Simulation summary

| Compound | Method | Remark | E<sub>seg</sub> relative to the same defect in bulk WSi<sub>2</sub> (negative = bound) [eV] |
|---|---|---|---|
| diffusion of the interstitial O along the (112)[1-10] symmetric tilt grain boundary in C11b WSi2 | RPBE | not checked against measurements; some host atoms leave their sites in the lowest form | -1.87 |